Computed values

When an O atom (bonded to 1 In and 2 Ga; 3.84 Å from the defect) at interstitial H (charge +1; as a hydroxyl; nearest metals Zn at 2.5 Å, Ga at 2.7 Å, In at 2.8 Å, Zn at 2.9 Å and Zn at 3.0 Å) in InGaZnO4 (amorphous, low density, 5.53 g/cm³) is calculated with r2SCAN (remark: not checked against measurements; a learned potential made the glass; without the cell's charged background, about 0.2 eV higher per unit of positive charge; with the core hole its sign may differ), the O 1s BE shift (initial state only) vs. mean O BE of the defect-free film is 0.33 eV and the initial-state O 1s core-level binding energy shift relative to the same atom in the defect-free structure is 0.02 eV.